formula; symmetry; theory; remark; ΔE_f [eV atom⁻¹]; experimental value
monoclinic Li₅H₄F; #12; GGA-PBEsol; -; -0.94; -
BeZn2HgTe4; P-42m; DFT-LDA; -; -0.29; -
MgSc2GeN4; I-42m; r²SCAN; -; -1.22; -
trigonal ZrSn₂S₅Se; #156; rVV10; -; -0.86; -
trigonal V₂Nb₂CN; #156; BEEF-vdW; -; -0.61; -
orthorhombic Zn₂SiO₄; #74; HSE; -; -2.01; Zn2SiO4 (R-3): formation enthalpy = -2.4233 eV/atom (298 K)
monoclinic Au₂HgSiSSe₃; #8; HSE; -; -0.24; -
tetragonal Sc₃Pt₂Zn; #123; TM; -; -0.89; -
monoclinic TaTi₃Si₂Ge₂; #6; DFT-LDA; doubtful: it includes the strain energy of another functional's geometry; -0.64; -
monoclinic K₂ScSbTe₂S₂; #10; vdW-DF2; doubtful: it includes the strain energy of another functional's geometry; -1.14; -
ZnIn2HfO6; R3; r²SCAN; -; -2.31; -
rhombohedral BaCu₃Si; #160; DFT-LDA; -; -0.07; -
HfTi2Al4; I4/mmm; GGA-PBEsol; -; -0.39; -
rhombohedral AuRhO₂; #166; optB88-vdW; -; -0.73; -
monoclinic AuSn₂Bi₃; #9; DFT-LDA; doubtful: it includes the strain energy of another functional's geometry; 0.16; -
tetragonal Sr₂Ir₂AlSi; #99; TM; -; -0.61; -